First-principles data

Formula & Symmetry & Functional & Result \\
\hline
Ce$_{3}$CaK$_{4}$S$_{8}$ & R$\bar{3}$m & r2SCAN+rVV10 & theoretical E$_{gap}$ 0.0 eV \\
TlZr & P4/mmm & DFT-r2SCAN & minimum Zr–Tl interatomic distance 3.15 Å \\
Al$_{3}$YLa$_{2}$ & Cmmm & DFT-r2SCAN & ρλ product along the least favorable axis 35.0 ×10⁻¹⁶ Ω m² \\
Zn$_{6}$Mn & Fm$\bar{3}$m & DFT-r2SCAN & bare Drude plasma energy 4.48 eV; ħω of the lowest plasmon 12.71 eV; −ε$_{1}$/ε$_{2}$ at 633 nm 0.34; total solar absorptance of an opaque surface 32 %; T$_{lum}$ (film thickness 10 nm) 15 %; average interband ε₂ between 800 and 2500 nm 49 \\